Simulation summary

monoclinic AgGaHg2SSe3 in Cm, no. 8; PET-OMat-S (machine-learned potential); bulk modulus B0: 46 GPa
monoclinic La2Ag2O5 (lanthanum silver oxide) in C2/m, no. 12; SevenNet-0 (machine-learned potential); bulk modulus B0: 78 GPa
tetragonal CCrNTi in P4mm, no. 99; r2SCAN meta-GGA (remark: doubtful); bulk modulus B0: 255 GPa
CsRbCd2SbAs in Imm2; MACE-MPA-0 (machine-learned potential); bulk modulus B0: 17 GPa
trigonal Co-Ni-Cu compound CoNiCu6 in P3m1, no. 156; DFT (PBEsol); bulk modulus B0: 183 GPa
orthorhombic Mg2S2SeZn in Cmc2_1, no. 36; DFT (PBEsol); bulk modulus B0: 60 GPa
CaSnO3 in Cmcm; B3LYP; bulk modulus B0: 137 GPa; vs measured: CaSnO3 (GdFeO3-type perovskite, Pnma): bulk modulus = 163 GPa (isothermal, from high-pressure compression)
monoclinic Cs2Rb2RhO4 (cesium rubidium rhodium oxide) in Cm, no. 8; MACE-MPA-0 (machine-learned potential); bulk modulus B0: 24 GPa
VHf3NbC5 in Imm2; PET-MAD-S 1.6 (machine-learned potential); bulk modulus B0: 245 GPa
Ga2Al3N4P in I-4m2; SevenNet-l3i5 (machine-learned potential) (remark: doubtful: it relaxed to a cell whose proportions differ from the given one's by over 8%); bulk modulus B0: 144 GPa
hexagonal Hf3Ir3GaGe2 (hafnium iridium gallium germanide) in P-62m, no. 189; DFT (PBEsol); bulk modulus B0: 215 GPa
hexagonal Sr-Mg-Ga compound SrMgGa4 in P6/mmm, no. 191; DFT (PBEsol); bulk modulus B0: 47 GPa
tetragonal Li4Rb4SSeTe2 in I4mm, no. 107; DFT (PBEsol); bulk modulus B0: 22 GPa
monoclinic Zr-Nb-Ir compound ZrNbIr10 in C2/m, no. 12; r2SCAN meta-GGA; bulk modulus B0: 325 GPa
In2F3 in C2/m; PET-MAD-S 1.6 (machine-learned potential); bulk modulus B0: 36 GPa
Ba2Pd2SeS3 in Pm; PET-OMat-S+D3(BJ) (machine-learned potential); bulk modulus B0: 45 GPa
hexagonal ZrNbN2 (zirconium niobium nitride) in P6_3mc, no. 186; PET-OMAD-S (machine-learned potential); bulk modulus B0: 273 GPa
K5LiSb2 in R-3m; BEEF-vdW; bulk modulus B0: 13 GPa
rhombohedral B2CaO6Si in R-3, no. 148; MACE-MPA-0+D3(BJ) (machine-learned potential); bulk modulus B0: 151 GPa
orthorhombic Pd-Al compound Pd6Al5 in Immm, no. 71; PET-OMat-S (machine-learned potential); bulk modulus B0: 133 GPa
monoclinic CdAlBiTe (cadmium aluminum bismuth telluride) in Cm, no. 8; DFT (PBEsol); bulk modulus B0: 42 GPa
tetragonal CaGe2N4Zn in I-4, no. 82; MACE-MPA-0 (machine-learned potential); bulk modulus B0: 134 GPa
monoclinic Ag2AuCuPd5Sn3 in Cm, no. 8; PET-MAD-S 1.6 (machine-learned potential); bulk modulus B0: 107 GPa
tetragonal W-Cr compound W8Cr in I4/mmm, no. 139; PET-OMat-S (machine-learned potential); bulk modulus B0: 285 GPa